When an Al substitutional paired with an interstitial O atom (Al(Si)–O(i)) in diamond cubic Si in Fd-3m, no. 227 (charge +1, C2v symmetry, local vibrational mode: the highest of 3, shared by the defect's O and Al) is calculated with DFT (r2SCAN), the proportion of the vibrational mode's kinetic energy localised on the oxygen of the defect is 0.64, the proportion of the vibrational mode's kinetic energy localised on the aluminum of the defect is 0.33 and the angle between ⟨100⟩ and the displacement of the defect O atom is 1 deg.